First-principles data

Task: estimate the r²SCAN result for HfAlGe in Cmcm ((001) biaxial strain, ε = +0.75%).
Answer: length of lattice vector a 3.871 angstrom, unit-cell parameter b 14.55 angstrom, lattice parameter c 3.796 angstrom, ρ 8.639 g/cm³, mean NN distance 2.722 angstrom and min. Hf–1NN distance 2.728 angstrom

Task: estimate the r²SCAN result for BaSrIrMg in R3m (+2.4% biaxial strain in the (0001) plane).
Answer: length of lattice vector a 4.658 angstrom, lattice parameter c 24.62 angstrom, ρ 4.753 g/cm³, mean NN distance 3.019 angstrom, min. Ba–1NN distance 3.402 angstrom and longest Ba bond length in the first coordination shell 3.423 angstrom

Task: estimate the PBEsol result for RuPd3Ge2Si2 in P4mm.
Answer: length of lattice vector a 3.342 angstrom, lattice parameter c 10.30 angstrom, ρ 8.969 g/cm³, mean NN distance 2.481 angstrom, min. Pd–1NN distance 2.469 angstrom and longest Pd bond length in the first coordination shell 2.959 angstrom

Task: estimate the r²SCAN result for Rh3Zn in Imm2 ((100) biaxial strain, ε = +0.75%).
Answer: length of lattice vector a 2.706 angstrom, unit-cell parameter b 8.686 angstrom, lattice parameter c 4.698 angstrom, ρ 11.25 g/cm³, mean NN distance 2.642 angstrom and min. Zn–1NN distance 2.640 angstrom